DFT results

Task: estimate the PBEsol on HSE06 geometries result for a defect pair of a H interstitial defect and the O vacancy (H_i–V_O) in sapphire (Al2O3) (charge 0, spin 1/2, about C1 symmetry, nucleus: Al with 1 H at 1.65 Å and 5 O at 1.85 to 2.00 Å, 3.43 Å from the atom with the most spin) (remark: this charge is never the stable one; the isotropic part lacks core polarization).
Answer: isotropic ²⁷Al hyperfine coupling a 251 MHz and axial ²⁷Al hyperfine coupling b (A∥ = a + 2b) 10.9 MHz